DFT results

formula, case, functional, remark, result
BCl₃/amorphous InGaZnO₄ adsorption system with a bare substrate, "coverage 0.86 per nm², reacted: split into BCl2 (on O and Zn) and Cl (on Ga), 1 B-Cl bond opened", RPBE-D3//r2SCAN+rVV10, "not checked against measurements; one small patch, and a learned potential made the glass; other products may be lower", reactive adsorption energy from the gas (negative if exothermic) -2.76 eV
Si(110) with one H on each top Si atom, "etch step I(g) → I (on its neighbour Si), with the surface's Si-Si parted (the first reaction of I• near the Si-Si chain bond of (*Si)(*SiH)2SiI), surface unit cell of 1.25 nm²", transition-state theory on RPBE//r2SCAN+rVV10, r2SCAN+rVV10 missed its lab check on barriers; a barrierless path may exist; another bond may react more easily; semilocal DFT tends to lower or remove radicals' barriers, "log10 of the rate constant of crossing the barrier in s⁻¹ (from the adsorbed state, 25 °C) 7.2; log10 of the rate constant of crossing the barrier in s⁻¹ (from the adsorbed state, 250 °C) 9.6"
OH-terminated amorphous SiO₂ (4.1 OH nm⁻²), "C atom (in a molecule with no bond to the surface; bonded to 2 H and 2 C; one of 2 alike) of intact adsorbed tricarbonyl(1,3-cyclohexadiene)ruthenium, adsorbed at a surface density of 0.69 × 10¹⁴ per cm²", r2SCAN+rVV10, "one small patch, and a learned potential made the glass; the surface is metastable, as it has a lower form", shortest bond length C-H 1.09 Å; longest bond length C-H 1.10 Å; shortest bond length C-C 1.51 Å; longest bond length C-C 1.54 Å; height above the adsorbate-free surface's top heavy atom 0.9 Å
isolated Al atom on TiN(111) precovered with 1 ML of NH at the next-layer N positions, -, RPBE, the same calculation in r2SCAN+rVV10 missed its lab check on barriers; an idealized termination, hopping diffusion barrier in the easiest direction 0.648 eV
gas-phase dissociation Ru(CO)4(CNMe)⁻ (in loosely held pieces) → Ru(CO)3(CNMe)⁻ + CO, CNMe: methyl isocyanide, ωB97M-V//ωB97X-D3(BJ), not checked against measurements, dissociation energy at 0 K 0.74 eV
gaseous CH2FCH=CH2, name: 3-fluoropropene, CCSD(T)//ωB97X-D3(BJ), not checked against measurements; the ion is at best metastable, adiabatic electron affinity (the anion is in loosely held pieces) -0.20 eV; anion vertical detachment energy (the anion is in loosely held pieces) 3.40 eV
"reaction CH₂OH(a) → HCHO(a) + H(a) on δ-Ni₂Si(100), Ni termination, b < a < c axis convention", -, optB88-vdW//rev-vdW-DF2, not checked against measurements, reaction energy (each species adsorbed separately) -0.09 eV
a-In–Ga–Zn–O with cation ratio In:Ga:Zn = 1:1:2, "Ga atom (bonded to 4 O; 3.88 Å from the defect) at an O vacancy holding one H (charge +1; as H on metal; the missing O was bonded to 1 In and 2 Zn; nearest metals Zn at 1.8 Å, In at 2.0 Å, Zn at 2.8 Å, Zn at 2.9 Å and Zn at 3.0 Å)", LAK on r2SCAN geometries, such values missed their lab check; a learned potential made the glass, quadrupole coupling C_Q of ⁷¹Ga 22.0 MHz
vacant O site with H introduced at the defect near the boundary between HfO₂ and (001)-oriented Si, "0.3 Å into the amorphous HfO2 from interface 1, the upper (001) face of Si against HfO2", HISS, one site in one model; a metastable level in HSE06; the passivant doesn't stay bonded at the defect; the defect moves or rebonds away from this site; its depth differs with its charge; the same calculation in HSE06 missed its lab check, transition level above valence band of Si (+2/+1) 0.55 eV
gas-phase reaction InF3 + H2O → InF2(OH) + HF, -, ωB97M(2)//PBE0-D3(BJ), not checked against measurements, reaction enthalpy at 298 K 18.4 kJ/mol
"one Au atom on a defect-free, freestanding hexagonal SiO₂ bilayer", -, r2SCAN+rVV10, not checked against measurements, barrier to pass through the sheet from its deepest site 0.91 eV
gaseous InCl2(OSiMe3), name: dichloro(trimethylsiloxo)indium, binary-encounter-Bethe (BEB) theory on Hartree-Fock orbitals with an ωB97M-V threshold, not checked against measurements, total electron-impact ionization cross section at 12 eV 0.442 Å²; total electron-impact ionization cross section at 15 eV 2.20 Å²; total electron-impact ionization cross section at 20 eV 7.39 Å²; total electron-impact ionization cross section at 30 eV 14.5 Å²; total electron-impact ionization cross section at 50 eV 20.7 Å²; total electron-impact ionization cross section at 70 eV 22.2 Å²